Calculations on Pd2InGa [P4/mmm] with WC yield a calculated band gap of 0.00 eV.
With LDA, we obtain for In2AlBi3 [Cm] a calculated band gap of 0.00 eV.
Calculations on CoAgTe4 [P2/m] (1 GPa) with HSE06 yield a calculated band gap of 0.00 eV.
Calculations on MgZnS2 [Cm] with GW (G₀W₀@PBE) yield a calculated band gap of 4.05 eV.
With vdW-DF3-opt2, we obtain for LaNb2Ru3 [P4/mmm] (ε_biax = +2.4% in the (100) plane) a calculated band gap of 0.00 eV.
Calculations on Ir7Cu [Fm-3m] (at the lattice parameters of Pt7Cu) with WC yield a calculated band gap of 0.00 eV.
With DD-RSH-CAM, we obtain for CsSrCO3F [P-6m2] (ε_biax = +0.75% in the (11-20) plane) a calculated band gap of 9.05 eV.
Calculations on AgZnSn [P63mc] with LDA yield a calculated band gap of 0.00 eV.
With HSE06, we obtain for wurtzite SiGe [P63mc] ([11-20]–[0001] shear strain: +1.2%) a calculated band gap of 0.96 eV. In the lab, Si0.5Ge0.5 (alloy, amorphous) shows an optical gap of 1.43 eV (film, hydrogenated a-Si,Ge:H, about 50 at.% Ge, magnetron sputtered, Tauc plot).
Calculations on Cd4Pt2InAl [P-6m2] with HSE06 yield a calculated band gap of 0.00 eV.
With HSE06, we obtain for Cd4S3Se [Cm] a calculated band gap of 1.83 eV.
Calculations on Li2HgGeS2Se2 [C2] with MS-PBEl yield a calculated band gap of 1.62 eV.